B2 ruthenium aluminide, Cr atom occupying an Al lattice site; DFT-r2SCAN (remark: not checked against measurements); triply degenerate eigenvalue of the elastic dipole tensor (> 0 for dilatation of the crystal) -1.9 eV